DFT results

## initially clean amorphous Al2O3 with 14.4 O atoms per nm² replaced by S, reaction O(surface) + 1/2 S2(g) → S(surface) + 1/2 O2(g), lateral cell area of 1.11 nm²
RPBE//r2SCAN+rVV10 results
remark: not checked against measurements; a rebuilt layer, which a real surface needn't reach; one patch of a glass that a learned potential made; the slab may be too thin
average ΔE of reaction over the coverage range from zero to the present coverage: 2.31 eV

## hexagonal tungsten carbide (WC) (space group P-6m2, hexagonal), Pt diffusion by exchange with a vacancy, occupying the C lattice site, associated with a missing C atom
RPBE on r2SCAN geometries results
remark: not checked against measurements; the host rearranges differently round the pair and the lone vacancy
solute–vacancy binding energy (positive = attractive): 1.09 eV

## N2* → 2 N* on NH-precovered Ir(211) (9.1 NH/nm²), simulation cell of 1.09 nm² in the surface plane
r2SCAN+rVV10//rev-vdW-DF2 results
remark: the same calculation in rev-vdW-DF2 missed its lab check on clean surfaces' barriers; the barrier may be too high, as the path starts above the reactants' lowest state
reverse E_a relative to isolated adsorbed products: 0.96 eV
apparent activation barrier, referenced to the gas-phase reactant: 2.06 eV
change in apparent activation energy relative to the clean surface, both measured from the gas phase: 1.70 eV

## β-Si3N4(0001) with 6.0 NH2 and 6.0 NH per nm², band of the antisymmetric Si-N stretch of NH bonded to two Si (mixed with the rock of NH2 bonded to Si; one mode per cell) at the reacting site after the step N-H* + Hf(NEtMe)4 → N-Hf(NEtMe)3* + HNEtMe, 1.5 nm² cell
r2SCAN+rVV10 results
remark: the product may have lower forms
band composition (share of the assigned motion): 45 %

## individual manganese atom adsorbed on the (111) surface of silver under an equibiaxial compressive strain of 3%
r2SCAN+rVV10 results
shortest distance to an Ag atom at the most stable adsorption site: 2.68 Å
perpendicular height over the clean surface's highest atom, in the most favorable site: 2.10 Å
net Bader charge at the lowest-energy adsorption site: 0.56 e
adatom local spin magnetic moment, magnitude, by Hirshfeld analysis at the energetically most favourable site: 5.07 μB
energy of the hcp hollow relative to the fcc hollow: 0.009 eV

## HBr-mediated Ga–P bond scission in the GaP model cluster GaCl2(H2O)-PH2 in water, 3 additional explicit water molecules, 1 M preassociated etchant, incoming ligand binds to the metal first
PBE0-D3(BJ)/SMD//B3LYP-D4 results
remark: this method missed its lab check; includes the metal's uptake of water; the metal may hold too few waters
relative free energy of intermediate 1 from the separated reactants, bond intact and no new group except water on the metal, 25 °C: 6.3 kJ/mol

## freestanding ZrO2 membrane with (100) faces and 6 cation layers, derived from the polar oIII polymorph (Pca2_1), 2 Sc_Zr (2nd cation layer) + 1 V_O per 1×2 cell, cell area 51 Å², clean slab, polar axis ∥ [001]
one-shot HSE06 on r2SCAN+rVV10 orbitals and geometries results
remark: not checked against measurements; includes a move of the O vacancy to the surface
E_sol(Sc), bixbyite Sc2O3 consumed, monoclinic ZrO2 released: 0.400 eV per Sc

## pristine aluminum (111) substrate, Cl atom (bonded to Al of the surface) of the adsorbed product of the step AlCl3 → AlCl2* + Cl*, adsorption density 0.91 nm⁻²
PBEsol ΔSCF on r2SCAN+rVV10 geometries results
remark: its lab check passed, but had no case like this; the product may have lower forms
Cl 2p3/2 core-level binding energy relative to E_F (calibrated against one experimental peak): 198.14 eV

## amorphous In-Ga-Zn oxide (In:Ga:Zn = 4:1:1), In atom (bonded to 6 O; 3.77 Å from the defect) at an O vacancy with one H 3.6 Å away (charge -1; as H on metal; the missing O was bonded to 2 In, 1 Ga and 1 Zn; the metals nearest to the vacant site are Zn at 1.8 Å, In at 1.8 Å, Zn at 2.5 Å, In at 2.7 Å and In at 3.5 Å)
LAK on r2SCAN geometries results
remark: such values missed their lab check, which had only other elements; a learned potential made the glass; it may ionize in a larger cell; metals trap two of the electrons, and in HSE06 such forms are almost never as stable as charge +1
C_Q (e²qQ/h) of ¹¹⁵In: -165 MHz

## P-doped 2H-WSe2 (P63/mmc) with 2.08% of Se sites substituted (6.7×10²⁰ cm⁻³), non-SOC calculation, bulk layered phase, ordered array of charge-neutral dopants, undoped lattice constants from r2SCAN+rVV10
LAK on r2SCAN+rVV10 geometries results
remark: not checked against measurements
K→H conduction valley energy at fraction 0.25 relative to the conduction band edge (undoped host): 0.262 eV
variation with doping of E_c − E_CBM for the valley at 0.25 of the way from K to H: -0.022 eV
depth of the valence valley at K below the valence band edge in the undoped host: 0.222 eV
change in the K-point valence valley depth below the VBM due to doping: 0.053 eV

## 4H-SiC (space group P63mc), Mg on Si's site next to S on C's site, 4H polytype, charge +1, spin 1/2, on the quasi-cubic site of C and the quasi-cubic site of Si, about C1 symmetry
r2SCAN on HSE06 geometries results
sum of C atomic spin populations: 0.93 electrons
sum of Mg atomic spin populations: 0.05 electrons
sum of S atomic spin populations: 0.01 electrons
sum of Si atomic spin populations: 0.02 electrons

## diffusion of the pair of substitutional Al and a vacancy on Si sites in bulk C54 TiSi2
DFT-PBEsol results
remark: not checked against measurements
E_m: 0.80 eV

## aqueous conversion of [Hg(C6H5N3)(H2O)5]²⁺ (distorted octahedral, singlet, ligand bound by 1 ring N, protonated at ring N) to [Hg(C6H5N3)(H2O)4]²⁺ (square pyramidal, singlet, ligand bound by 1 ring N, protonated at ring N), balanced by liquid water; ligand, in any protonation state: benzotriazole
PBE0-D3(BJ)/SMD//B3LYP-D4 with no outer waters results
remark: not checked against measurements
Gibbs energy change under standard-state conditions at 25 °C: -4.4 kJ/mol

## nitrided SiO2 layer on (001)-oriented Si, Si atom (bonded to 2 N at 1.64 to 1.74 Å and 2 Si at 2.36 to 2.38 Å; bonded to the added N; 1.2 Å into the Si from the interface) at a regular Si-Si bond with added N (charge 0; spin moment 1 μB; 1.2 Å into the Si from the interface) in a stack
hybrid DFT (HSE06) results
remark: one small model of the interface
ground-state Si partial charge from intrinsic atomic orbitals: 0.87 e

## hydroxylated m-HfO2(-111) with terminal and bridging OH coverages of 2.3 and 2.3 nm⁻², N atom (in C9H17HfN2O3; bonded to 2 C and Hf, and to Hf of the surface; one of 2 alike) of the adsorbed product of the step O-Hf(C5H5)(NMe2)2* + O3 → O-Hf(C5H5)(NMe2)(NMeCH2-OOOH)* (earlier: HfCp(NMe2)3 binds at O-H and loses NMe2 as HNMe2), adsorption density 0.76 nm⁻²
r2SCAN ΔSCF on r2SCAN+rVV10 geometries results
remark: not checked against measurements; the product may have lower forms
core-level N 1s binding-energy shift relative to N bonded to 2 C and Hf in gaseous HfCp(NMe2)3, a mean over 3 such atoms: 0.31 eV
ground-state (initial-state) contribution to the N 1s binding-energy shift relative to N bonded to 2 C and Hf in gaseous HfCp(NMe2)3, averaged over 3 such atoms: 1.38 eV
ΔE_FS(N 1s) relative to N bonded to 2 C and Hf in gaseous HfCp(NMe2)3, mean over 3 such atoms: -1.07 eV

## TaSi2 (space group P6222), C40 structure, in shear on (11-20) along [0001], other stresses relaxed
RPBE results
shear stress based on instantaneous area at a shear strain γ of 19.2%: 20.0 GPa
shear stress based on instantaneous area at a shear strain γ of 21%: 19.3 GPa

## α-cristobalite SiO2(101) with 4.9 F per nm², ligand transfer F* + TiBr4 → Br* + TiFBr3, which hands Br to a top Si atom (originally bonded to 3 O and 1 F), 1.63 nm² cell
transition-state theory on r2SCAN+rVV10 results
remark: this method missed its lab check on barriers
log10 r (r in s⁻¹ per free site) from the gas phase at 1 Torr, 150 °C: -12.0
log10 r (r in s⁻¹ per free site) from the gas phase at 1 Torr, 250 °C: -9.7
log10 r (r in s⁻¹ per free site) from the gas phase at 1 Torr, 350 °C: -8.1
log10 of the rate coefficient in s⁻¹ for crossing the activation barrier from the adsorbed state, 150 °C: -3.7
log10 of the rate coefficient in s⁻¹ for crossing the activation barrier from the adsorbed state, 250 °C: -0.8
log10 of the rate coefficient in s⁻¹ for crossing the activation barrier from the adsorbed state, 350 °C: 1.2

## O vacancy near the o-HfO2(100)/a-SiO2 interface, 5.8 Å into the orthorhombic HfO2 from interface 1, total charge 0, reaction: among the atoms of the O vacancy + H2, a step that breaks Hf-H and forms Hf-H and Hf-H
RPBE results
remark: one path at one site in one model; the start was held apart, and is no minimum; not checked against measurements
ΔE = E_final − E_initial: -0.74 eV

## cubic STO (SrTiO3) (space group Pm-3m, cubic), cleavage fracture on (110) planes, cubic perovskite, stepped cleavage in a 5.52 × 7.81 Å surface cell
DFT (r2SCAN) results
remark: not checked against measurements; in r2SCAN the structure is unstable, or nearly so, even before it's strained; may depend on the slab's thickness
Griffith work of fracture after relaxation (both fracture surfaces together, lowest-energy structure identified by r2SCAN): 2.47 J/m2

## rutile tin dioxide, Zn substitutional on Sn (Zn(Sn)), charge 0, spin 1, about C2v symmetry, nucleus: Sn with 6 O at 2.01 to 2.08 Å, 4.71 Å from the atom with the most spin, mean of 2 alike
DD-PBE0 on HSE06 geometries results
remark: a lower, rearranged state exists
Voronoi atomic spin population ρ: 0.000 electrons

## ordered Hf0.5Zr0.5O2 (space group Pc, monoclinic), Ga–Si complex (Ga(Hf)–Si(Hf)), polar orthorhombic phase, Hf and Zr in alternate (001) planes, charge 0, spin 1/2, about C1 symmetry, nucleus: Zr with 7 O at 2.04 to 2.33 Å, 3.45 Å from the atom with the most spin
DD-PBE0 on HSE06 geometries results
remark: a lower, rearranged state exists; the isotropic part is numerically unsure by about 3 MHz; the isotropic part lacks core polarization
⁹¹Zr isotropic hyperfine coupling constant: 4.14 MHz

## amorphous indium gallium zinc oxide with an atomic ratio of In:Ga:Zn = 2:3:1, In atom (bonded to 6 O at 2.08 to 2.41 Å) (the lower in coupling of 2 such), quenched, defect-free, sample ID 5
DFT (r2SCAN) results
remark: such values missed their lab check, which had only other elements; a learned potential made the glass
C_Q (e²qQ/h) of ¹¹⁵In: -255 MHz
electric-field-gradient (EFG) asymmetry η: 0.75

## In2O3 with an amorphous structure, O atom (bonded to 3 In; 2.91 Å from the defect) at interstitial H (charge +1; as a hydroxyl; nearest metals In at 2.6 Å, In at 2.7 Å, In at 2.7 Å, In at 2.9 Å and In at 2.9 Å)
HSE06 on r2SCAN geometries results
remark: such values missed their lab check; a learned potential made the glass
¹⁷O quadrupolar coupling constant C_Q: 2.86 MHz

## P42/nmc-phase ZrO2 whose cation sites are 12.5% Y and whose O sites are 3.12% vacant, the vacancies compensating the dopant, epitaxially strained to the (001) plane of the polar phase at -2% biaxial strain, in its own lowest-energy orientation, single Zr28Y4O62 SQS
DFT-PBEsol results
remark: not checked against measurements
short lattice constant of the pseudocubic cell: 4.988 Å
intermediate pseudocubic lattice constant: 5.162 Å
long-axis lattice parameter of the pseudocubic cell: 5.163 Å